| Compound | Space group | Case | Theory | Result |
|---|---|---|---|---|
| YNi3Mn2 | P6/mmm | - | r2SCAN meta-GGA | E$_{form}$ -0.31 eV/atom |
| orthorhombic BaPb$_{2}$F$_{6}$ | #71 | - | r2SCAN meta-GGA | static ε$_{r}$ 27.2 |
| TiSi3O8 | Cmmm | - | HSE06 hybrid DFT | computed E$_{g}$ 3.59 eV |
| hexagonal AuAg$_{5}$ | #189 | - | r2SCAN meta-GGA | unit-cell parameter a 5.013 Å; c lattice constant 4.783 Å; density 11.74 g/cm3; average nearest-neighbor distance 2.891 Å |
| orthorhombic Ti$_{3}$GaC | #63 | - | r2SCAN meta-GGA | DOS within ~0.4 eV of E$_{F}$ 0.614 states/eV per atom |
| hexagonal CSi$_{3}$ | #187 | - | DFT-LDA | DOS within ~0.2 eV of E$_{F}$ 0.164 states/eV per atom |
| cubic ordered Hf$_{0.5}$Zr$_{0.5}$W$_{2}$ | #216 | - | DFT (PBEsol) | λ 0.217; mean free path of electrons at 300 K 14.72 nm |
| rhombohedral GaAlNP | #160 | pressure: 6 GPa | r2SCAN meta-GGA | computed E$_{g}$ 0.00 eV |
| tetragonal YLuV$_{2}$Se$_{8}$ | #82 | - | SevenNet-l3i5 (machine-learned potential) | E$_{form}$ -0.92 eV/atom |
| rhombohedral NiSiO$_{3}$ | #161 | - | DFT (PBEsol) | lowest zone-centre optic mode frequency (negative when imaginary) 226.3 1/cm |
| hexagonal Ta$_{4}$GaC$_{2}$As | #187 | - | HSE06 hybrid DFT | computed E$_{g}$ 0.00 eV |
| triclinic ordered SrAs$_{0.25}$P$_{2.75}$ | #1 | - | PET-OMat-S (machine-learned potential) | V/N 24.3 Å³ per atom |
| tetragonal YMo$_{5}$ | #123 | - | DFT-LDA | DOS within ~0.2 eV of E$_{F}$ 0.811 states/eV per atom |
| TaTiGe | I4/mmm | - | r2SCAN meta-GGA | E$_{form}$ -0.48 eV/atom |
| orthorhombic BiCuHfS$_{4}$ | #74 | - | GAM | electron effective mass 0.41 m_0 |
| Ca6S5Se | C2/m | at 8 GPa | DFT (PBEsol) | lowest zone-centre optic mode frequency (negative when imaginary) 133.8 1/cm; average ε$_{∞}$ 5.688; static refractive index n(0) averaged over directions 2.385 |